Simulation summary

Crystal  Space group  Case  Method  Bethe-Salpeter exciton binding energy E_b of the first P 1s absorption peak [eV]  P K-edge linear dichroism [Mb]
Ca3Ga2P4  C2/c  element: P, site: P2  BSE on r2SCAN  0.0  0.16